Computed values

AlLi2F5 in Cmcm, (100)-oriented surface by r²SCAN -> E_surf 0.5 J/m²
Ti5N2 in C2/c, (510)-oriented surface by r²SCAN -> E_surf 2.3 J/m²
Au3Pa in Fm-3m, (111)-oriented surface by r²SCAN -> E_surf 1.1 J/m²
Fe2RbTe3 in Cmcm, (310)-oriented surface by r²SCAN (remark: perhaps lowered by a distortion) -> E_surf 0.2 J/m²
Hf2ZnN in P63/mmc, (10-10) surface by r²SCAN -> E_surf 1.7 J/m²
FeNbSb in F-43m, (111)-oriented surface, nonmagnetic calculation by r²SCAN (remark: may be polar) -> E_surf 2.1 J/m²
Mg5SrSi2 in Immm, (130)-oriented surface by r²SCAN -> E_surf 0.8 J/m²
Bi4ZnLa2 in P-4m2, (111)-oriented surface by r2SCAN+rVV10 -> E_surf 0.8 J/m²
Fe6TiGe6 in P6/mmm, (10-11)-oriented surface by r²SCAN -> E_surf 1.4 J/m²
Mo7Ti in P4/mmm, (113)-oriented surface by r²SCAN -> E_surf 3.2 J/m²
Bi3CuTi2Zr3 in P6_3/mcm, (10-10)-oriented surface by r2SCAN+rVV10 -> E_surf 1.1 J/m²
Ga7Y2 in P-3m1, (10-11)-oriented surface by r²SCAN -> E_surf 0.8 J/m²
Mg3Se2S in Cmc2_1, (310)-oriented surface by r²SCAN -> E_surf 0.5 J/m²
AlBaLiF6 in P2_1/c, (10-1)-oriented surface by r²SCAN (remark: perhaps lowered by a distortion) -> E_surf 0.6 J/m²
CuZn2AlSe4 in I-42m, (102) surface by r2SCAN+rVV10 -> E_surf 0.6 J/m²
Sc2AlSi2 in P4/mbm, (110) surface by r²SCAN -> E_surf 1.5 J/m²
YCuAl in P-62m, (11-21) surface by r²SCAN -> E_surf 1.4 J/m²
Hg3Ca in P6_3/mmc, (10-10)-oriented surface by r²SCAN -> E_surf 0.5 J/m²
Fe2TiSi in Fm-3m, (331) surface, no spin by r²SCAN -> E_surf 3.3 J/m²
Hf3SnO8 in P2, (111) surface by r²SCAN -> E_surf 1.5 J/m²
pyrochlore Hf2La2O7, (110)-oriented surface by r²SCAN -> E_surf 1.4 J/m²
scheelite WCaO4, (114)-oriented surface by r²SCAN -> E_surf 0.7 J/m²
CuZrGeSi in P4/nmm, (102)-oriented surface by r²SCAN -> E_surf 1.6 J/m²
Cd2GeSiAs4 in I-4, (103)-oriented surface by r2SCAN+rVV10 (remark: may be polar) -> E_surf 0.8 J/m²
Zn8Pd4Li in I4/mmm, (101)-oriented surface by r²SCAN -> E_surf 1.2 J/m²
chalcopyrite AlAgTe2, (211)-oriented surface by r²SCAN -> E_surf 0.4 J/m²
TiCa6O8 in Fm-3m, (100)-oriented surface by r²SCAN -> E_surf 0.7 J/m²
CuHfSiAs in P4/nmm, (102)-oriented surface by r²SCAN -> E_surf 1.4 J/m²
Hg6BaNa in P-6m2, (11-20)-oriented surface by r²SCAN -> E_surf 0.4 J/m²
In2SrP2 in P6_3/mmc, (10-10)-oriented surface by r2SCAN+rVV10 -> E_surf 0.8 J/m²
FeCo2Si in Fm-3m, (331)-oriented surface by r²SCAN -> E_surf 2.6 J/m²
VNb2 in I4/mmm, (105)-oriented surface by r²SCAN -> E_surf 2.3 J/m²